Simulation summary

| Compound | Space group | System | Method | Remark | Formation energy [eV per atom] | observed |
|---|---|---|---|---|---|---|
| TiWCr2C2 | P4mm | - | DFT (r2SCAN) | doubtful: it includes the strain energy of another functional's geometry | -0.27 | - |
| trigonal InGaPAs | P3m1 | - | PET-OMAD-S (machine-learned potential) | - | -0.23 | - |
| tetragonal Cd₄CF₄ | I4/mmm | - | SevenNet-l3i5 (machine-learned potential) | - | -1.18 | - |
| orthorhombic Ho₃Co₃Hg | Cmcm | - | DFT-PBE | - | -0.26 | - |
| monoclinic Mg₂SnGeO₄ | Cm | - | DFT (r2SCAN) | doubtful: it includes the strain energy of another functional's geometry | -1.95 | - |
| CsCa4AsO3 | P-6m2 | - | MACE-MPA-0 (machine-learned potential) | - | -1.95 | - |
| 8H-SiC | P63mc | - | DFT-PBEsol | - | -0.27 | SiC (β, cubic, F-43m): formation enthalpy = -65.3 kJ/mol (298 K) |
| trigonal InBNP | P3m1 | - | r²SCAN+rVV10 | doubtful: it includes the strain energy of another functional's geometry | 0.21 | - |
| cubic LiBaTiH₆ | F4̄3m | - | DFT-PBE | - | -0.19 | - |
| monoclinic HfWO₅ | C2/m | Cm chemical order, 71% hetero-pairs | DFT-PBEsol | - | -2.74 | - |
| tetragonal PbCaRu₂O₆ | I4̄2m | - | DFT (r2SCAN) | doubtful: it includes the strain energy of another functional's geometry | -1.62 | - |
| orthorhombic PdAuIn₈ | C222 | - | vdW-DF-C09 | - | -0.13 | - |
| orthorhombic Hf₂ZrNbO₈ | Amm2 | - | DFT-PBE | doubtful: it includes the strain energy of another functional's geometry | -3.17 | - |
| hexagonal Tl₃Cl₂I | P6̄m2 | - | DFT-PBE | - | -0.92 | - |
| orthorhombic RbSmFeS₃ | Cmcm | - | DFT-PBE | - | -1.56 | - |
| hexagonal Sc₆GaTe₂ | P6̄2m | - | SevenNet-l3i5 (machine-learned potential) | - | -0.74 | - |
| trigonal NiCuSn₂ | P3m1 | - | DFT-PBE | - | -0.14 | - |
| monoclinic AlTaO₄ | C2/m | - | WC | doubtful: it includes the strain energy of another functional's geometry | -2.98 | - |
| TaAs | P63mc | - | DFT-PBEsol | - | 0.17 | - |
| VRu2TaO8 | Cmm2 | - | DFT (r2SCAN) | - | -2.10 | - |
| tetragonal PbTiO₂Se | P4/mmm | - | SevenNet-l3i5 (machine-learned potential) | - | -1.60 | - |
| Ca4SnBi | P4mm | - | PET-MAD-S 1.6 (machine-learned potential) | - | -0.78 | - |
| tetragonal Mg₂SnPCl₃ | P4/mmm | - | DFT-PBE | - | -1.04 | - |
| orthorhombic FeGe₂ | Fmmm | - | DFT-PBE | - | -0.07 | - |